Relaxed structures from a DFT study of Si on Hf's site next to interstitial O in HfO2 (Pca21)

They can include metastable forms, forms that only their symmetry keeps from distorting, and reference structures, such as a clean host or a free molecule. Many lattices were held, and may come from another functional. Learned potentials proposed many of the starting structures, and made any amorphous part.

A supercell with the defect (31 Hf, 65 O and 1 Si atoms, charge +1, net moment 1 μB), relaxed in r2SCAN:
97
Lattice="10.4922 0 0 0 5.0301 10.1176 5.2461 -10.0602 0" pbc="T T T"
Hf 10.679 -8.863 0.011
Hf 10.674 -3.86 0.009
Hf 8.021 -1.182 -0.001
Hf 13.346 -6.205 0.103
Hf 5.461 -3.873 0.064
O 6.935 -4.928 1.096
O 1.414 -0.168 1.241
O 9.281 0.253 1.246
O 11.98 -5.163 1.289
O 9.398 -4.866 1.298
O 6.673 -0.147 1.272
O 4.057 0.203 1.29
O 4.194 -4.878 1.479
O 5.685 -6.807 1.704
O 11.221 -7.847 1.818
O 8.5 -7.219 1.817
O 5.982 -2.763 1.784
O 11.188 -2.816 1.809
O 3.325 -2.151 1.81
O 8.578 -2.141 1.796
O 5.84 -8.124 1.876
O 13.844 -7.045 2.045
Hf 5.099 -1.161 2.532
Hf 10.311 -1.137 2.514
Hf 7.707 1.199 2.545
Hf 10.296 -6.206 2.57
Hf 7.69 -3.81 2.568
Hf 12.884 -3.775 2.557
Hf 2.546 1.103 2.564
Si 4.64 -5.952 2.896
O 6.064 -5.108 3.547
O 11.585 -5.193 3.837
O 3.646 -4.895 3.84
O 8.939 -4.909 3.835
O 1.22 -0.192 3.792
O 6.483 -0.192 3.793
O 3.849 0.179 3.84
O 9.098 0.216 3.789
O 7.149 -7.89 4.304
O 15.046 -7.092 4.255
O 4.499 -2.182 4.321
O 9.747 -2.188 4.297
O 9.776 -7.248 4.353
O 7.124 -2.877 4.401
O 12.37 -2.855 4.378
O 7.158 2.142 4.365
Hf 10.653 1.216 5.023
Hf 8.05 -6.293 5.129
Hf 13.166 -6.233 5.144
Hf 5.363 -3.84 5.075
Hf 10.603 -3.84 5.104
Hf 2.772 -1.18 5.094
Hf 8.042 -1.169 5.061
Hf 5.42 1.14 5.092
O 6.64 -5.218 6.228
O 14.486 -4.846 6.329
O 6.637 -0.221 6.325
O 11.879 -0.177 6.32
O 9.272 0.195 6.305
O 11.873 -5.205 6.37
O 9.274 -4.864 6.36
O 4.022 0.188 6.382
O 0.734 2.174 6.831
O 5.969 2.184 6.841
O 8.595 2.819 6.838
O 5.932 -2.893 6.924
O 11.192 -2.849 6.895
O 3.318 -2.166 6.875
O 8.581 -2.172 6.864
O 3.341 2.841 6.909
Hf 15.556 -6.232 7.55
Hf 10.336 -6.215 7.642
Hf 7.711 -3.866 7.566
Hf 12.939 -3.836 7.617
Hf 5.074 -1.195 7.633
Hf 10.328 -1.143 7.593
Hf 2.455 1.135 7.631
Hf 7.684 1.141 7.591
O 6.493 -5.273 8.776
O 14.337 -4.87 8.83
O 6.463 -0.21 8.836
O 11.713 -5.185 8.873
O 9.09 -4.824 8.872
O 11.726 -0.2 8.868
O 9.097 0.211 8.854
O 3.85 0.187 8.964
O 7.142 2.217 9.32
O 7.155 -2.887 9.424
O 4.529 -2.226 9.406
O 9.813 -2.153 9.398
O 1.93 2.167 9.405
O 4.558 2.868 9.429
O 9.797 2.868 9.392
O 12.458 -2.848 9.47
Hf 5.418 -3.957 9.981
Hf 8.066 -1.173 10.113
Hf 2.817 3.847 10.108

A supercell with the defect (31 Hf, 65 O and 1 Si atoms, charge +1, net moment 1 μB), relaxed in HSE06:
97
Lattice="10.4922 0 0 0 5.0301 10.1176 5.2461 -10.0602 0" pbc="T T T"
Hf 10.681 -8.855 0.02
Hf 8.069 -6.202 0.002
Hf 10.674 -3.858 0.012
Hf 8.023 -1.184 0.006
Hf 13.349 -6.209 0.119
Hf 5.469 -3.872 0.071
O 6.959 -4.894 1.073
O 1.429 -0.151 1.235
O 9.298 0.238 1.245
O 11.998 -5.141 1.282
O 9.419 -4.892 1.293
O 6.687 -0.135 1.275
O 4.071 0.192 1.298
O 4.204 -4.891 1.479
O 11.223 -7.835 1.808
O 8.495 -7.238 1.805
O 5.725 -6.825 1.75
O 11.193 -2.802 1.794
O 5.986 -2.75 1.771
O 3.329 -2.158 1.802
O 8.585 -2.156 1.782
O 5.809 -8.108 1.905
O 13.849 -7.049 2.039
Hf 5.102 -1.167 2.542
Hf 10.306 -1.141 2.519
Hf 10.287 -6.215 2.584
Hf 7.68 -3.809 2.569
Hf 12.875 -3.765 2.56
Hf 2.556 1.09 2.572
Hf 7.706 1.21 2.551
Si 4.613 -5.946 2.898
O 6.025 -5.086 3.531
O 11.555 -5.176 3.837
O 3.609 -4.907 3.836
O 8.904 -4.933 3.832
O 1.21 -0.183 3.788
O 6.472 -0.182 3.796
O 3.839 0.165 3.847
O 9.086 0.21 3.789
O 7.144 -7.885 4.292
O 9.766 -7.267 4.346
O 15.037 -7.088 4.254
O 4.486 -2.197 4.312
O 9.733 -2.199 4.282
O 7.108 -2.861 4.386
O 12.355 -2.841 4.369
O 7.145 2.154 4.352
Hf 10.656 1.223 5.023
Hf 8.058 -6.312 5.148
Hf 5.366 -3.838 5.079
Hf 10.6 -3.832 5.115
Hf 2.772 -1.188 5.106
Hf 8.041 -1.171 5.064
Hf 5.423 1.139 5.102
Hf 13.162 -6.24 5.155
O 6.657 -5.205 6.22
O 14.498 -4.857 6.328
O 6.65 -0.21 6.327
O 11.891 -0.167 6.32
O 9.284 0.186 6.303
O 11.885 -5.194 6.374
O 9.288 -4.878 6.364
O 4.035 0.175 6.39
O 8.592 -2.186 6.845
O 0.75 2.188 6.811
O 5.984 2.199 6.823
O 8.607 2.808 6.825
O 5.942 -2.885 6.918
O 11.204 -2.837 6.885
O 3.329 -2.178 6.872
O 3.359 2.825 6.909
Hf 15.556 -6.24 7.55
Hf 7.714 -3.863 7.572
Hf 12.939 -3.833 7.624
Hf 5.078 -1.201 7.646
Hf 10.327 -1.143 7.596
Hf 2.458 1.132 7.64
Hf 7.686 1.147 7.598
Hf 10.343 -6.219 7.655
O 6.484 -5.266 8.769
O 14.335 -4.873 8.832
O 6.456 -0.198 8.832
O 11.706 -5.171 8.877
O 9.081 -4.836 8.876
O 11.71 -0.185 8.862
O 9.088 0.201 8.853
O 3.841 0.174 8.97
O 7.131 2.238 9.298
O 7.146 -2.88 9.416
O 4.536 -2.23 9.419
O 9.804 -2.164 9.382
O 1.923 2.177 9.391
O 4.552 2.859 9.423
O 9.79 2.859 9.375
O 12.454 -2.837 9.463
Hf 5.418 -3.968 9.977
Hf 2.82 3.839 10.113

A supercell with the defect (31 Hf, 65 O and 1 Si atoms, charge +1, net moment 1 μB), relaxed in PBEsol:
97
Lattice="10.4922 0 0 0 5.0301 10.1176 5.2461 -10.0602 0" pbc="T T T"
Hf 10.679 -8.866 0.009
Hf 10.675 -3.861 0.006
Hf 13.343 -6.204 0.097
Hf 5.46 -3.873 0.06
O 6.927 -4.939 1.108
O 1.411 -0.17 1.248
O 11.969 -5.17 1.295
O 9.387 -4.854 1.304
O 6.67 -0.151 1.275
O 4.055 0.205 1.291
O 9.278 0.257 1.252
O 4.184 -4.87 1.477
O 5.676 -6.797 1.682
O 11.221 -7.851 1.818
O 8.507 -7.214 1.815
O 5.983 -2.768 1.784
O 11.187 -2.819 1.807
O 3.325 -2.147 1.81
O 8.577 -2.133 1.798
O 5.856 -8.123 1.852
O 13.832 -7.043 2.043
Hf 5.098 -1.16 2.528
Hf 10.312 -1.133 2.512
Hf 7.705 1.195 2.544
Hf 10.297 -6.203 2.566
Hf 7.694 -3.806 2.571
Hf 12.884 -3.776 2.553
Hf 2.543 1.108 2.561
Si 4.647 -5.956 2.89
O 6.08 -5.105 3.557
O 11.594 -5.198 3.842
O 3.655 -4.885 3.849
O 8.951 -4.902 3.841
O 1.222 -0.193 3.799
O 6.485 -0.193 3.796
O 3.851 0.183 3.842
O 9.1 0.216 3.795
O 7.15 -7.891 4.303
O 15.046 -7.096 4.257
O 4.501 -2.176 4.318
O 9.749 -2.185 4.295
O 9.777 -7.243 4.352
O 7.126 -2.879 4.405
O 12.37 -2.856 4.374
O 7.159 2.138 4.367
Hf 10.655 1.213 5.023
Hf 8.05 -6.289 5.126
Hf 13.168 -6.233 5.142
Hf 5.361 -3.839 5.074
Hf 10.605 -3.842 5.1
Hf 2.773 -1.178 5.089
Hf 8.045 -1.168 5.06
Hf 5.421 1.141 5.089
O 6.638 -5.219 6.237
O 14.485 -4.845 6.335
O 6.635 -0.223 6.329
O 11.877 -0.178 6.325
O 9.27 0.197 6.31
O 11.872 -5.206 6.374
O 9.273 -4.861 6.364
O 4.02 0.191 6.384
O 0.734 2.171 6.833
O 5.969 2.182 6.843
O 8.594 2.82 6.84
O 5.933 -2.894 6.922
O 11.192 -2.852 6.893
O 3.318 -2.165 6.868
O 8.582 -2.169 6.864
O 3.341 2.844 6.906
Hf 15.555 -6.231 7.549
Hf 10.334 -6.212 7.638
Hf 7.708 -3.867 7.563
Hf 12.94 -3.837 7.615
Hf 5.071 -1.194 7.63
Hf 10.328 -1.144 7.591
Hf 2.454 1.135 7.628
Hf 7.683 1.138 7.588
O 6.497 -5.277 8.783
O 14.337 -4.871 8.835
O 6.465 -0.211 8.842
O 11.715 -5.19 8.876
O 9.092 -4.822 8.875
O 11.731 -0.204 8.874
O 9.1 0.211 8.858
O 3.852 0.189 8.965
O 7.145 2.208 9.326
O 7.156 -2.888 9.417
O 4.521 -2.227 9.394
O 9.815 -2.15 9.399
O 1.932 2.164 9.406
O 4.558 2.87 9.428
O 9.797 2.87 9.393
O 12.456 -2.851 9.466
Hf 5.42 -3.955 9.98
Hf 8.067 -1.175 10.109
Hf 2.817 3.849 10.107
Hf 8.022 3.848 10.115

A supercell with the defect (31 Hf, 65 O and 1 Si atoms, charge +1, net moment 1 μB), relaxed in RPBE:
97
Lattice="10.4922 0 0 0 5.0301 10.1176 5.2461 -10.0602 0" pbc="T T T"
Hf 13.347 -6.203 0.09
Hf 5.458 -3.873 0.053
O 6.915 -4.95 1.109
O 1.399 -0.187 1.239
O 9.263 0.27 1.241
O 11.957 -5.187 1.288
O 9.374 -4.839 1.297
O 6.657 -0.165 1.265
O 4.042 0.216 1.277
O 4.183 -4.866 1.473
O 5.683 -6.806 1.685
O 11.207 -7.87 1.836
O 8.493 -7.196 1.836
O 5.971 -2.784 1.806
O 11.175 -2.838 1.828
O 3.315 -2.136 1.825
O 8.564 -2.118 1.815
O 5.825 -8.143 1.892
O 13.826 -7.029 2.067
Hf 12.89 -3.784 2.545
Hf 5.1 -1.155 2.521
Hf 10.314 -1.135 2.505
Hf 2.543 1.108 2.549
Hf 7.708 1.195 2.536
Hf 10.302 -6.201 2.554
Hf 7.701 -3.808 2.562
Si 4.659 -5.959 2.891
O 6.118 -5.144 3.566
O 11.621 -5.214 3.829
O 3.688 -4.866 3.843
O 8.977 -4.883 3.83
O 1.235 -0.208 3.789
O 6.499 -0.206 3.787
O 3.863 0.198 3.829
O 9.112 0.226 3.785
O 7.161 -7.906 4.318
O 15.059 -7.085 4.271
O 4.522 -2.157 4.341
O 9.766 -2.17 4.316
O 9.789 -7.22 4.371
O 7.147 -2.902 4.426
O 12.39 -2.876 4.39
O 7.176 2.12 4.389
Hf 10.653 1.208 5.018
Hf 8.032 -6.271 5.097
Hf 13.172 -6.228 5.128
Hf 5.364 -3.843 5.067
Hf 10.607 -3.849 5.087
Hf 2.773 -1.176 5.08
Hf 8.042 -1.167 5.055
Hf 5.417 1.144 5.081
O 6.617 -5.236 6.234
O 9.251 -4.843 6.347
O 14.468 -4.83 6.326
O 6.617 -0.238 6.32
O 11.862 -0.19 6.314
O 9.254 0.21 6.301
O 11.854 -5.222 6.36
O 4.004 0.206 6.371
O 5.912 -2.913 6.941
O 11.172 -2.87 6.91
O 3.297 -2.146 6.888
O 8.561 -2.146 6.893
O 0.711 2.151 6.855
O 5.946 2.161 6.866
O 8.575 2.838 6.857
O 3.313 2.866 6.91
Hf 15.554 -6.227 7.543
Hf 10.323 -6.21 7.622
Hf 7.706 -3.866 7.558
Hf 12.937 -3.84 7.604
Hf 5.068 -1.19 7.62
Hf 10.328 -1.142 7.587
Hf 2.454 1.139 7.618
Hf 7.681 1.136 7.58
O 6.507 -5.288 8.778
O 14.346 -4.86 8.824
O 6.477 -0.229 8.837
O 11.724 -5.205 8.862
O 9.104 -4.807 8.863
O 11.748 -0.223 8.867
O 9.112 0.227 8.85
O 3.865 0.203 8.956
O 7.158 2.193 9.342
O 7.172 -2.905 9.443
O 4.533 -2.215 9.406
O 9.83 -2.133 9.422
O 1.947 2.147 9.426
O 4.57 2.884 9.439
O 9.813 2.886 9.414
O 12.472 -2.868 9.487
Hf 5.419 -3.953 9.978
Hf 10.68 -3.839 10.115
Hf 8.065 -1.174 10.104
Hf 10.675 1.167 10.115
Hf 2.816 3.852 10.099
Hf 8.022 3.851 10.106
